Computed values

YTh3N4 (Pm-3m); r2SCAN; density of states within about 0.4 eV of the Fermi level: 0.372 states/eV per atom; highest zone-centre vibration of the computed cell: 364.4 cm⁻¹